crystal & space group & system & method & remark & result \\
\hline
monoclinic MgPb$_2$SnTe$_3$S & Pm & - & DFT (PBEsol) & doubtful: the gap is so narrow that the bands may be inverted & electron effective mass 0.14 electron masses \\
orthorhombic Ta$_3$NbW$_2$Ag$_2$ & Pmm2 & at p = 3 GPa & DFT (PBEsol) & - & theoretical band gap 0.0 eV \\